Calculated properties

tetragonal InSc$_{2}$N$_{3}$ (I-4m2)
functional: HSE06
computed E$_{g}$^dir: 3.022 eV

trigonal ScGaAlN$_{3}$ (P3m1)
functional: TM
computed band gap E$_{g}$: 1.4 eV